DFT results

Na2ZnGeSe4 in I-4 was studied in r²SCAN+rVV10, where its V/N equals 25.6 Å^3/atom.
Nb2Mn2FeB2 in Pmmn was studied in r2SCAN meta-GGA, where its V/N equals 12.3 Å^3/atom.
Within r2SCAN meta-GGA, hexagonal WCrP2 in P6_3/mmc is found to have a formation energy of -0.51 eV per atom.
orthorhombic TaNiIr2 in Cmcm was studied in r2SCAN meta-GGA, where its largest site-resolved magnetic moment equals 0.39 μB, its μ_0M equals 0.13 T, its magnitude of the spin polarisation P at the Fermi energy equals 0.0 % and its energy of the lowest non-ferromagnetic order relative to the ferromagnetic state equals 5 meV per magnetic atom.